Calculated properties

With HSE06, we obtain for the MgLa₂RhO₆ (0 1 0) surface [No. 14] (5.6 Å thick film) a maximum local spin moment of 0.577 Bohr magnetons.
Calculations on a neutral Mo monovacancy (V_{Mo}) (site 2 of 3) in NbMo₃Se₆Te₂ [No. 156] (supercell size: 36 atoms) with HSE03 yield an electronic density of states near the Fermi level (within about 0.4 eV) of 0.375 states/eV per atom.
Calculations on Hf₄Ti₈BiSb₃ [No. 8] with PET-MAD-S 1.6 (machine-learned potential) yield a Voigt–Reuss–Hill shear modulus of 37.24 GPa, an isotropic Young's modulus in the Voigt–Reuss–Hill (VRH) scheme of 99.92 GPa, a highest Γ-point phonon frequency of the simulation cell of 275.6 cm^-1, a mixing enthalpy with respect to Cmcm HfTi₂Sb and Cmcm HfTi₂Bi of 3.098 meV atom⁻¹, a ν_VRH of 0.342 and a longitudinal acoustic velocity (polycrystalline average) of 4.201 km s⁻¹.
Calculations on the (100) surface of YCu2Zn [Pnma] (6.8 Å film) with HSE12+SOC yield a calculated electronic band gap of 0.00 eV.